DFT results

When vanadium (V, which isn't a vacancy) on Al's site in MgAl2O4 spinel (Fd-3m) (with the pure elements as reservoirs) is calculated with r²SCAN with HSE06 band edges (remark: not checked against measurements), the formation energy with Fermi level in mid gap is 1.96 eV and the most stable charge with Fermi level in mid gap is 0.00 e. We ran rev-vdW-DF2 with HSE06 band edges on an In$_\text{La}$ center in rhombohedral LaAlO$_3$ (#167) (each chemical potential set to the energy per atom of the pure element) (remark: not checked against measurements) and found that its formation energy with Fermi level in mid gap is 6.58 eV and its most stable charge with Fermi level in mid gap is 0.00 e. When a S$_\text{P}$ center in InAlP$_2$ (#115) (each chemical potential set to the energy per atom of the pure element) is calculated with rev-vdW-DF2 with HSE06 band edges (remark: not checked against measurements), the formation energy with Fermi level in mid gap is -0.46 eV and the most stable charge with Fermi level in mid gap is 1 e.